formula	symmetry	system	functional	remark	result	experiment
Cd4SSe3	R3m, #160	+2% biaxial strain in the (0001) plane	HSE	-	strain perpendicular to the (0001) plane -1.636 %	-
CsCl-type InRh	-	-1.6% biaxial strain in the (110) plane	GGA-PBEsol	-	lowest optical-branch frequency at the BZ center (negative for an imaginary mode) 169.7 cm⁻¹	-
NiGe2	Pnnm	on the lattice of PtGe2	HISS	-	density of states within about 0.2 eV of the Fermi energy 0.326 states/eV per atom	-
NbRuZn	P63/mmc	-	r²SCAN	-	density of states within about 0.2 eV of the Fermi energy 1.234 states/eV per atom; isotropically averaged Drude plasma energy 3.889 eV; basal-plane Drude plasma energy ħω_p 3.542 eV; Drude plasma frequency for light polarized along c 4.504 eV; mean ρ0 × λ over crystal directions 9.004 10⁻¹⁶ Ω m²; ρλ perpendicular to the c-axis 11.88 10⁻¹⁶ Ω m²	-
NbTlOBr4	C2, #5	-	DFT-LDA	-	calculated lowest direct bandgap 1.312 eV	-
TlK2Cl3	Immm, #71	-	AM05	-	average volume per atom 32.4 Å³/atom	-
CuPt2Fe	P4/mmm, #123	-	GGA-PBEsol	-	net magnetization 0.86 μB per atom	-
TeO2	Fdd2, #43	-	r²SCAN	-	static relative permittivity 17.3	TeO2 (paratellurite, P41212): static permittivity 23.44 (single crystal, 300 K)
AlAuSr2	R3m, #160	-	HSE	without LO-TO splitting	highest phonon wavenumber at q = 0 (without LO–TO splitting) 253 cm⁻¹	-
VZnAgO4	I-4, #82	+1.6% biaxial strain in the (100) plane	HISS	without LO-TO splitting	highest phonon wavenumber at q = 0 (without LO–TO splitting) 923 cm⁻¹	-
Bi4As2TeSe3	Cm, #8	-	HISS	doubtful	effective mass of electrons 0.23 m0	-
PbSn2Ca3Te6	C2/m, #12	-	DFT-LDA	-	formation enthalpy -1.04 eV per atom	-